CsB3H3 [Fm-3m], C substituting for B, 1 in 24
functional: TM
remark: doubtful: it includes the strain energy of another functional's geometry
substitution energy: 2.5 eV

orthorhombic NbMoSSe<sub>3</sub> [Pmm2, #25], neutral niobium-site vacancy (next to 6 Se), 24-atom simulation cell, with respect to the elemental phases
functional: LDA
remark: doubtful: it includes the strain energy of another functional's geometry
formation energy: 5.0 eV

monoclinic HfTeSe<sub>4</sub> [C2/m, #12], sheet, 1-layer
functional: LDA
ionization potential: 5.9 eV

Pb3SnS4 [Pm], neutral Sn interstitial, 32-atom cell, from the pure elements
functional: r²SCAN+rVV10
remark: doubtful
formation energy: 2.5 eV

orthorhombic MgLaNiAl [Cmc2<sub>1</sub>, #36]
functional: r²SCAN
formation energy: -0.4 eV/atom

tistarite (dititanium trioxide)
functional: r²SCAN
density of states within about 0.4 eV of the Fermi level: 0.533 states/eV per atom
shear modulus (Hill average): 97.14 GPa
Young's modulus (Hill average): 255.8 GPa
elastic constant C11: 357.7 GPa
elastic constant C12: 160.0 GPa
elastic constant C13: 183.6 GPa
observed: shear modulus 93.92 GPa (α-Al2O3 type, 300 K, Hill average of single-crystal constants, ultrasonic pulse)

orthorhombic Nb<sub>3</sub>Ag<sub>2</sub> [Fmmm, #69]
functional: HISS
calculated band gap: 0.0 eV

tetragonal Ta<sub>2</sub>WSi<sub>2</sub> [P4/mbm, #127], (101) surface plane, 12.4 Å thick film
functional: HSE06
work function: 4.0 eV

tetragonal ScHf<sub>2</sub>Zr<sub>4</sub>Ti [P4/mmm, #123], neutral scandium-on-hafnium antisite (next to 4 Ti and 8 Zr), 32-atom simulation cell, with respect to the elemental phases
functional: HSE06
remark: doubtful: it includes the strain energy of another functional's geometry
formation energy: 0.0 eV

Zn7Se6Te [Imm2], neutral Zn vacancy (site 4 of 4), 28-atom cell, from the pure elements
functional: PBEsol
formation energy: 3.1 eV

tetragonal Ba<sub>2</sub>TeH<sub>2</sub> [I4/mmm, #139]
functional: PBEsol
shear modulus (Hill average): 18.26 GPa
Young's modulus (Hill average): 46.45 GPa
elastic constant C11: 73.03 GPa
elastic constant C12: 16.18 GPa
elastic constant C13: 22.80 GPa
elastic constant C33: 42.51 GPa

triclinic SnZnO<sub>2</sub> [P-1, #2], (001) surface plane, 4.4 Å thick film
functional: HISS
electron affinity: 2.6 eV

orthorhombic Hf<sub>4</sub>Zr<sub>2</sub>C<sub>3</sub>N<sub>3</sub> [Pmm2, #25], neutral hafnium-site vacancy (site 4 of 4), 24-atom simulation cell
functional: r²SCAN+SOC
density of states within about 0.4 eV of the Fermi level: 0.137 states/eV per atom

orthorhombic W<sub>2</sub>TiHf<sub>2</sub>N<sub>5</sub> [Imm2, #44]
functional: v2-sregTM
density of states within about 0.4 eV of the Fermi level: 0.345 states/eV per atom

tetragonal Nb<sub>5</sub>W<sub>4</sub>Al [P4/mmm, #123], (101) surface plane, 12.7 Å thick film
functional: r²SCAN
mean distance to the nearest neighbour: 2.713 Å
distance between the film's outermost nuclei: 12.11 Å
shortest distance between two atoms: 2.568 Å

lithium niobite (LiNbO<sub>2</sub>)
functional: r²SCAN+SOC
calculated widest gap near the Fermi level: 2.264 eV
calculated gap between filled and empty levels: 1.781 eV

monoclinic TaWO<sub>4</sub> [Cm, #8], sheet, 2 layers thick
functional: HSE06+D3(BJ)
work function: 7.5 eV

tetragonal Ba<sub>3</sub>Ti<sub>2</sub>O<sub>6</sub> [I4/mmm, #139], (101) surface plane, 7.8 Å thick film
functional: PBEsol
work function: 1.8 eV

orthorhombic Mo<sub>6</sub>Ag [Fmmm, #69], (010) surface plane, 11.0 Å thick film
functional: BEEF-vdW
work function: 4.7 eV

rhombohedral HfCoNiSi<sub>3</sub> [R3m, #160], neutral silicon-site vacancy (next to 3 Co and 1 Ni), 24-atom simulation cell, with respect to the elemental phases
functional: BLYP
remark: doubtful: it includes the strain energy of another functional's geometry
formation energy: 0.2 eV

CsClF6 [R-3], (11-20) surface, 3.9 Å film
functional: HSE06
electron affinity: 4.0 eV

orthorhombic Ba<sub>2</sub>CdBi<sub>2</sub> [Cmc2<sub>1</sub>, #36]
functional: PBEsol
lowest optical phonon at the zone centre (negative if imaginary): 38.84 cm⁻¹

Ba3Sc4O9 [R-3m], Mn substituting for Sc (site 2 of 2), 1 in 12
functional: r²SCAN
calculated gap between filled and empty levels: 1.083 eV

monoclinic Zr<sub>2</sub>TiPdNi<sub>3</sub>As<sub>4</sub> [Pm, #6], rhodium atom occupying a palladium lattice site, sublattice concentration 1/4
functional: HSE06
calculated gap between filled and empty levels: 0.000 eV